ZnGa₂STeSe₂ (space group P1, No. 1) by PBEsol+D3(BJ) -> ΔE_f -0.6 eV per atom
A15 Mo₃Pt (space group Pm3̄n, No. 223) by r2SCAN-L -> ΔE_f -0.1 eV per atom
LiScO₂ (space group I4̄2d, No. 122) by BLYP (remark: doubtful: it includes the strain energy of another functional's geometry) -> ΔE_f -3.1 eV per atom
SbPO2F6 (space group P-1) by DFT (LDA) (remark: doubtful: it includes the strain energy of another functional's geometry) -> ΔE_f -2.5 eV per atom
HfNbCr₄ (space group F4̄3m, No. 216) by MACE-MPA-0 (machine-learned potential) -> ΔE_f -0.1 eV per atom
AgTlTe (space group P-6m2) by DFT-HSE06 (remark: doubtful: it includes the strain energy of another functional's geometry) -> ΔE_f -0.3 eV per atom; vs experimental value: AgTlTe (Pnma): formation enthalpy -63.6 kJ/mol (298 K, EMF)
RuRh2Pt (space group I4/mmm) by MACE-MPA-0 (machine-learned potential) -> ΔE_f 0.0 eV per atom
LaYSc₂Au₄Al₄ (space group C2/m, No. 12) by PET-OMAD-S (machine-learned potential) -> ΔE_f -0.8 eV per atom
Mg7Sb (space group P-6m2) by DFT-r2SCAN -> ΔE_f -0.1 eV per atom
HfCuGe (space group P63/mmc) by DFT (LDA) (remark: doubtful: it includes the strain energy of another functional's geometry) -> ΔE_f -0.5 eV per atom
Be₃Zn₂Te₅ (space group R3m, No. 160) by DFT-r2SCAN -> ΔE_f -0.5 eV per atom
PdNiSn (space group P4₂/mmc, No. 131) by DFT-PBEsol -> ΔE_f -0.3 eV per atom
Ta₄Nb₃ (space group R3̄m, No. 166) by mBEEF -> ΔE_f 0.0 eV per atom
Ti₈Ni₂AgPd (space group I4/mmm, No. 139) by DFT-PBEsol -> ΔE_f -0.3 eV per atom
Cd4SeTe3 (space group P4/mmm) by DFT-PBEsol -> ΔE_f -0.3 eV per atom
TlPbBr₃ (space group R3c, No. 161) by DFT (LDA) -> ΔE_f -1.0 eV per atom
Na₃Nb₂BiO₉ (space group P3̄m1, No. 164) by DFT-PBEsol -> ΔE_f -2.0 eV per atom
Mo₄CuPt₃ (space group Amm2, No. 38) by DFT (LDA) (remark: doubtful: it includes the strain energy of another functional's geometry) -> ΔE_f -0.2 eV per atom
Y₃Zn₂CdIn₆ (space group C2/m, No. 12) by DFT-HSE06 -> ΔE_f -0.5 eV per atom
Y₂ErAuZn₂ (space group P3̄m1, No. 164) by DFT-PBEsol -> ΔE_f -0.6 eV per atom
Hf2PtH2 (space group I4/mmm) by DFT-r2SCAN -> ΔE_f -0.7 eV per atom
Na2YAgI6 (space group R3) by DFT-HSE06 -> ΔE_f -1.4 eV per atom
Ti₄MoAl (space group P4/mmm, No. 123) by DFT-PBEsol -> ΔE_f -0.2 eV per atom
MgHgZn₂S₄ (space group R3m, No. 160) by DFT-r2SCAN -> ΔE_f -0.9 eV per atom